interface of Cd0.875Zn0.125Te with Cd0.25Zn0.75Te, strained to Zn0.25Cd0.75Te (001) / HSE06 + SOC / conduction band offset ΔE_c (positive if lower in the first layer): 0.263 eV / valence band offset ΔE_v (positive if lower in the second layer): -0.0898 eV / computed band gap E_g of the first layer: 1.30 eV / computed band gap E_g of the second layer: 1.48 eV
interface of Al0.9375In0.0625As with In0.6875Al0.1875Ga0.125As0.1875P0.8125, strained to InP (001) / HSE06 + SOC / conduction band offset ΔE_c (positive if lower in the first layer): -0.197 eV / valence band offset ΔE_v (positive if lower in the second layer): 0.0233 eV / computed band gap E_g of the first layer: 1.66 eV / computed band gap E_g of the second layer: 1.49 eV
interface of Al0.875In0.125As with GaP0.1875As0.8125, strained to GaAs (001) / HSE06 + SOC / conduction band offset ΔE_c (positive if lower in the first layer): -0.0452 eV / valence band offset ΔE_v (positive if lower in the second layer): -0.364 eV / computed band gap E_g of the first layer: 1.87 eV / computed band gap E_g of the second layer: 1.46 eV